Simulation summary

At the r2SCAN meta-GGA level, the (100) surface of Sc3AlN in Pm-3m shows a surface energy of 1.52 J/m².
At the r2SCAN meta-GGA level, corundum (Al2O3) shows an ε(0) of 9.9. Measurements on Al2O3 (R-3c) find a static permittivity of 9.8 (α, corundum).
According to r²SCAN+U, monoclinic LiNi4O8 in C2/m has a bulk modulus of 74 GPa.
At the r²SCAN+rVV10 level, the (21-31) surface of CsIO3 in R3m shows a surface energy of 0.42 J/m².
According to HSE06 hybrid DFT, monoclinic Sc(C2H3O3N2)(OH)F in Cc has a V/N of 10.0 A^3/atom.
According to r2SCAN meta-GGA, the (0001) surface of rhombohedral ScMg9N2 in R3m has a surface energy of 0.70 J/m².
At the r²SCAN+rVV10 level, the (10-11) surface of trigonal TiV2 in P-3m1 shows a surface energy of 2.36 J/m².
At the r²SCAN+rVV10 level, beta-InSe shows a shear elastic modulus of 15 GPa and an elastic modulus (E) of 38 GPa.